First-principles data

## Hf3Co4Al [R-3m]
hybrid DFT (HSE06) results
lowest zone-centre optic mode frequency (negative when imaginary): 108.1 cm⁻¹

## Y3HfN4 [Cmmm]
PET-OMAD-S (machine-learned potential) results
lowest zone-centre optic mode frequency (negative when imaginary): 118.6 cm⁻¹

## YGeSi [Cmcm]
DFT (r2SCAN) results
lowest zone-centre optic mode frequency (negative when imaginary): 82.40 cm⁻¹

## Mg5BeSSe5 [R3]
DFT-PBEsol results
lowest zone-centre optic mode frequency (negative when imaginary): 59.40 cm⁻¹
mean high-frequency relative permittivity: 4.898
mean long-wavelength refractive index: 2.213
optical birefringence (extraordinary minus ordinary): 0.028

## CaIrAlO6 [P-31c]
GAM results
lowest zone-centre optic mode frequency (negative when imaginary): 67.21 cm⁻¹

## PbLiSeF [P4/nmm]
PET-MAD-S 1.6 (machine-learned potential) results
lowest zone-centre optic mode frequency (negative when imaginary): 27.70 cm⁻¹

## Co2NiAl [P4/mmm]
DFT (r2SCAN) results
lowest zone-centre optic mode frequency (negative when imaginary): 182.7 cm⁻¹

## RuPdNi2B2 [Fmm2]
SevenNet-0 (machine-learned potential) results
lowest zone-centre optic mode frequency (negative when imaginary): -100.0 cm⁻¹

## Mg5Ag6Al [Immm]
PET-MAD-S 1.6 (machine-learned potential) results
lowest zone-centre optic mode frequency (negative when imaginary): 44.88 cm⁻¹

## KHgBr3 [Pm-3m]
vdW-DF3-opt2 results
lowest zone-centre optic mode frequency (negative when imaginary): -31.98 cm⁻¹

## ScTi3N4 [P63/mmc]
DFT (r2SCAN) results
lowest zone-centre optic mode frequency (negative when imaginary): 86.13 cm⁻¹

## SrNiPdSn [P-6m2]
SevenNet-0 (machine-learned potential) results
lowest zone-centre optic mode frequency (negative when imaginary): 38.94 cm⁻¹